First-principles data

Crystal  System  Theory  Remark  Result
single N atom inserted into amorphous Ta50C25N25  single-cell result, rate-determining transition state of the easiest path percolating through the periodic cell, local environment C 1.48, Ta 2.06, Ta 2.06, Ta 2.09 Å, without zero-point energy  PBEsol on rescaled r2SCAN geometries  not checked against measurements; a cell of the glass isn't fully settled; the settled glass's own saddles weren't calculated, which makes the barrier unsure; exchange with the host's own atoms wasn't searched, and may be easier; for H in metallic glasses such barriers are mostly above the measured ones; a learned potential made the glass  activation energy for permeation per atom relative to N2 gas 1.18 eV
single N atom inserted into amorphous W4N  single amorphous cell, rate-limiting saddle of the minimum-barrier percolation path, nearby W at 1.96, 2.00, 2.04 and 2.12 Å, without ZPE correction  r2SCAN  not checked against measurements; exchange with the host's own atoms wasn't searched, and may be easier; for H in metallic glasses such barriers are mostly above the measured ones; a learned potential made the glass  activation energy for permeation per atom relative to N2 gas 0.56 eV; activation barrier for diffusion 1.92 eV
single F atom inserted into amorphous Ta4N  single cell, highest saddle point on the lowest-barrier percolation path, Ta neighbors at 1.99, 2.02 and 2.07 Å, no ZPE correction  r2SCAN  not checked against measurements; for H in metallic glasses such barriers are mostly above the measured ones; a learned potential made the glass  activation energy for permeation per atom relative to F2 gas -1.22 eV
single S atom inserted into amorphous Ru50Ta50  in one cell, at the highest saddle of the easiest endless path, with nearby atoms Ru 2.15, Ru 2.21, Ta 2.37, Ru 2.38, Ta 2.52, Ta 2.55, Ta 2.71 Å away, without zero-point energy  r2SCAN  not checked against measurements; the chain of hops may not join up in DFT; for H in metallic glasses such barriers are mostly above the measured ones; a learned potential made the glass  activation energy for permeation per atom relative to triplet S2 gas 0.35 eV; activation barrier for diffusion 2.39 eV
an extra B atom in amorphous Ta4N5  in one cell, at the highest saddle of the easiest endless path, with nearby atoms N 1.44, N 1.55, Ta 2.41, Ta 2.47, Ta 2.71 Å away, without zero-point energy  r2SCAN  not checked against measurements; for H in metallic glasses such barriers are mostly above the measured ones; a learned potential made the glass  activation energy of permeation per B atom, w.r.t. α-rhombohedral B 2.07 eV
an extra H atom in amorphous W4N  in one cell, at the highest saddle of the easiest endless path, with nearby atoms W 1.70, W 1.77, W 1.80 Å away, without zero-point energy  RPBE on rescaled r2SCAN geometries  not checked against measurements; for H in metallic glasses such barriers are mostly above the measured ones; a learned potential made the glass  activation energy for permeation per atom relative to H2 gas 0.85 eV; activation barrier for diffusion 0.86 eV
single Cl atom inserted into amorphous Al60Ti40  one amorphous cell, bottleneck saddle of the minimum-barrier percolation path, Al 2.24 Å, Ti 2.35 Å, Ti 2.42 Å nearby, zero-point energy excluded  r2SCAN  not checked against measurements; for H in metallic glasses such barriers are mostly above the measured ones; a learned potential made the glass  activation energy for permeation per atom relative to Cl2 gas 1.41 eV
single H atom inserted into amorphous W64B20N16  in one cell, at the highest saddle of the easiest endless path, with nearby atoms W 1.86, B 1.93, W 1.94, W 2.22, W 2.35 Å away, without zero-point energy  PBEsol on rescaled r2SCAN geometries  not checked against measurements; for H in metallic glasses such barriers are mostly above the measured ones; a learned potential made the glass  activation energy for permeation per atom relative to H2 gas 0.54 eV; activation barrier for diffusion 0.79 eV
single Cl atom inserted into amorphous Ta50C25N25  in one cell, at the highest saddle of the easiest endless path, with nearby atoms Ta 2.29, Ta 2.32, C 2.40, Ta 2.41, C 2.54, C 2.59, N 2.59, C 2.62 Å away, without zero-point energy  PBEsol on rescaled r2SCAN geometries  not checked against measurements; for H in metallic glasses such barriers are mostly above the measured ones; a learned potential made the glass  activation energy for permeation per atom relative to Cl2 gas 4.42 eV
an extra B atom in amorphous Al60Ti40  in one cell, at the highest saddle of the easiest endless path, with nearby atoms Al 2.13, Al 2.18, Ti 2.23, Ti 2.46, Ti 2.55, Ti 2.58 Å away, without zero-point energy  r2SCAN  not checked against measurements; a learned potential made the glass  activation energy of permeation per B atom, w.r.t. α-rhombohedral B 1.12 eV
single O atom inserted into amorphous Ti42C17N41  averaged over cells, excluding ZPE  RPBE on rescaled r2SCAN geometries  not checked against measurements; an unconverged hop may be higher; a cell of the glass isn't fully settled; the settled glass's own saddles weren't calculated, which makes the barrier unsure; for H in metallic glasses such barriers are mostly above the measured ones; a learned potential made the glass  activation energy for permeation per atom relative to triplet O2 gas -0.29 eV
single F atom inserted into amorphous Ru70Ta30  one simulation cell, top saddle of the lowest-energy percolating diffusion path, with Ta at 2.04 Å, Ta at 2.06 Å and Ru at 2.24 Å, ZPE neglected  RPBE on rescaled r2SCAN geometries  not checked against measurements; for H in metallic glasses such barriers are mostly above the measured ones; a learned potential made the glass  activation energy for permeation per atom relative to F2 gas 0.90 eV
single O atom inserted into amorphous Ru50Ti50  in one cell, at the highest saddle of the easiest endless path, with nearby atoms Ti 1.92, Ti 2.00, Ti 2.02, Ru 2.11, Ru 2.19 Å away, without zero-point energy  RPBE on rescaled r2SCAN geometries  not checked against measurements; for H in metallic glasses such barriers are mostly above the measured ones; a learned potential made the glass  activation energy for permeation per atom relative to triplet O2 gas -1.80 eV; activation barrier for diffusion 1.70 eV
an extra Ar atom in amorphous Ta2N  in one cell, at the highest saddle of the easiest endless path, with nearby atoms Ta 2.42, Ta 2.44, Ta 2.51, N 2.58, N 2.59, N 2.61, Ta 2.72, Ta 3.01, Ta 3.01 Å away, without zero-point energy  PBEsol on rescaled r2SCAN geometries  not checked against measurements; for H in metallic glasses such barriers are mostly above the measured ones; a learned potential made the glass  Q_perm per atom, from Ar gas 8.60 eV
single O atom inserted into amorphous W64B20N16  single cell, highest saddle point on the lowest-barrier percolation path, W neighbors at 1.97, 2.03 and 2.18 Å, no ZPE correction  PBEsol on rescaled r2SCAN geometries  not checked against measurements; an unconverged hop may be higher; for H in metallic glasses such barriers are mostly above the measured ones; a learned potential made the glass  activation energy for permeation per atom relative to triplet O2 gas -0.63 eV
an extra C atom in amorphous Mo2C  mean over cells, without zero-point energy  RPBE on rescaled r2SCAN geometries  not checked against measurements; exchange with the host's own atoms wasn't searched, and may be easier; for H in metallic glasses such barriers are mostly above the measured ones; a learned potential made the glass  Ea,perm per atom (diamond reference) 2.21 eV
single O atom inserted into amorphous ZrB2  single-cell result, rate-determining transition state of the easiest path percolating through the periodic cell, local environment B 1.49, Zr 2.08, Zr 2.11, Zr 2.15 Å, without zero-point energy  r2SCAN  not checked against measurements; for H in metallic glasses such barriers are mostly above the measured ones; a learned potential made the glass  activation energy for permeation per atom relative to triplet O2 gas -1.25 eV
an extra S atom in amorphous Ta36Si14N50  mean over cells, without zero-point energy  RPBE on rescaled r2SCAN geometries  not checked against measurements; a cell of the glass isn't fully settled; the settled glass's own saddles weren't calculated, which makes the barrier unsure; leaves out a cell with no converged saddle; for H in metallic glasses such barriers are mostly above the measured ones; a learned potential made the glass  activation energy for permeation per atom relative to triplet S2 gas 2.65 eV
single Cl atom inserted into amorphous Ru72B28  averaged over cells, excluding ZPE  r2SCAN  not checked against measurements; one hop may have a higher saddle; leaves out a cell with no converged saddle; for H in metallic glasses such barriers are mostly above the measured ones; a learned potential made the glass  activation energy for permeation per atom relative to Cl2 gas 4.56 eV
single Ar atom inserted into amorphous Ti35Si22N43  averaged over cells, excluding ZPE  r2SCAN  not checked against measurements; leaves out a cell with no converged saddle; for H in metallic glasses such barriers are mostly above the measured ones; a learned potential made the glass  Q_perm per atom, from Ar gas 7.53 eV